{"compound": "the reaction CCHCH(O)CHC* → CCHCHO* + CHC* on Ir(111)", "method": "optB88-vdW//rev-vdW-DF2", "remark": "the same calculation in rev-vdW-DF2 missed its lab check", "forward activation barrier from the adsorbed reactant [eV]": 0.84}